LaCuAu2 (Cmcm, No. 63) by PET-MAD-S 1.6 (machine-learned potential) -> formation energy -0.52 eV/atom
TiIr2 (C2/m, No. 12) by DFT (r2SCAN) -> formation energy -0.81 eV/atom
SrPbH2O2ClBr (P3m1, No. 156), SL with (m, n) = (1, 1) by MACE-MPA-0 (machine-learned potential) -> formation energy -1.74 eV/atom
TaNb3Co4 (I4mm) by hybrid DFT (HSE06) -> formation energy 0.34 eV/atom
CuCo2Sn (P4/mmm, No. 123) by DFT (r2SCAN) (remark: doubtful: it relaxed to a cell whose proportions differ from the given one's by over 8%) -> formation energy 0.17 eV/atom
Nb2Ta2AlGa (P-6m2), 1 + 1 superlattice by vdW-DF-cx (remark: doubtful: it includes the strain energy of another functional's geometry) -> formation energy -0.16 eV/atom
CaLaTeSe (P4/mmm, No. 123), SL with (m, n) = (1, 1) by vdW-DF-cx (remark: doubtful: it includes the strain energy of another functional's geometry) -> formation energy -1.82 eV/atom
NbPd4 (I4/m, No. 87) by BEEF-vdW -> formation energy -0.33 eV/atom